* Li₂Ge₄O₉ (space group Pca2₁): r2SCAN effective mass of electrons 0.43 m_e
* Ca5Ge5H2Br14 (space group P3m1): r2SCAN effective mass of electrons 0.08 m_e
* Rb₄CdSbCl₃ (space group Pmn2₁): r2SCAN effective mass of electrons 0.28 m_e
* SbSeI (space group Pnma): r2SCAN effective mass of electrons 0.33 m_e
* SrCa(TeO₃)₂ (space group P2₁/c): r2SCAN effective mass of electrons 1.78 m_e
* K2AgAsCl6 (space group Fm-3m): r2SCAN effective mass of electrons 0.35 m_e
* NiAs-type MgS: r2SCAN+rVV10 effective mass of electrons 0.44 m_e
* NaZn₂GaO₄ (space group Pmn2₁): r2SCAN effective mass of electrons 0.29 m_e
* CdInGaS4 (space group R3m): r2SCAN effective mass of electrons 0.21 m_e
* AgAuCl₄ (space group C2/c): r2SCAN effective mass of electrons 1.26 m_e
* NaTiON (space group Pbcm): r2SCAN effective mass of electrons 0.27 m_e
* kesterite Cu₂ZnGeSe₄: r2SCAN effective mass of electrons 0.08 m_e
* LiBiTe₂ (space group R-3m): r2SCAN effective mass of electrons 0.27 m_e
* NaMnCrBr₆ (space group P312): r2SCAN+U+rVV10 effective mass of electrons 1.42 m_e
* Sr₂HfSnO₆ (space group R-3): r2SCAN effective mass of electrons 0.41 m_e
* CdI₂ (space group Pmma): r2SCAN effective mass of electrons 0.52 m_e
* TeI₂ (space group C2/m): r2SCAN+rVV10 effective mass of electrons 0.41 m_e
* WMo₂Te₆ (space group Cm): r2SCAN effective mass of electrons 0.46 m_e
* KTl₄Se₂I (space group I4/mcm): r2SCAN+rVV10 effective mass of electrons 0.14 m_e
* BiI₂Cl (space group Imm2): r2SCAN effective mass of electrons 0.26 m_e
* ZnBeSe₂ (space group Cm): r2SCAN effective mass of electrons 0.20 m_e
* LiAlSe₂ (space group I-42d): r2SCAN effective mass of electrons 0.41 m_e
* AgCd₂AlTe₄ (space group I-42m): r2SCAN+rVV10 effective mass of electrons 0.13 m_e
* Ge₄Se₃S (space group Pm): r2SCAN+rVV10 effective mass of electrons 0.30 m_e
* Cu₃TeI (space group Pmm2): r2SCAN+rVV10 effective mass of electrons 0.21 m_e
* α-V2O5 (space group Pmmn): r2SCAN effective mass of electrons 3.22 m_e
* PN (space group Pnma): r2SCAN effective mass of electrons 0.76 m_e
* Li₂BaSiSe₄ (space group I-42m): r2SCAN+rVV10 effective mass of electrons 0.41 m_e
* orthorhombic SnSe (space group Pnma): r2SCAN effective mass of electrons 0.28 m_e
* SrCdSn₂O₆ (space group C2/m): r2SCAN effective mass of electrons 0.37 m_e
* ZrIrSb (space group F-43m): r2SCAN effective mass of electrons 0.44 m_e
* KBeAs (space group P4/nmm): r2SCAN effective mass of electrons 0.37 m_e